When NbMo2B4 (space group Immm) is calculated with r2SCAN, the niobium 4d density of states at the Fermi energy per eV per niobium atom is 0.44, the molybdenum 4d density of states at the Fermi energy per eV per molybdenum atom is 0.77 and the boron 2p density of states at the Fermi energy per eV per boron atom is 0.084.